DFT results

crystal; space group; case; method; remark; calculated minimum vertical band gap [eV]
hexagonal AlS; P63mc, #186; -; DFT-HSE06; -; 3.219
hexagonal Zn3Se2Te; P63mc, #186; -; mBJ; -; 1.860
orthorhombic Li2BiNbO6; Amm2, #38; -; DFT-PBEsol; -; 0.480
In4Te2SeS; -; atomically thin sheet; DFT-PBEsol; -; 1.529
monoclinic Ge3Si; Cm, #8; -3% (001) biaxial strain; PBE+rVV10L; doubtful: the gap is so narrow that the bands may be crossed or inverted; 0.199
rhombohedral MgZnSe2; R-3m, #166; -; DFT (LDA); -; 0.466
Hf3Si3N8; P-6; -; DFT-PBE; -; 2.257
monoclinic Sn3Si5; C2/c, #15; -3.6% strain along [100], no Poisson relaxation; PBE0@PBE; -; 1.367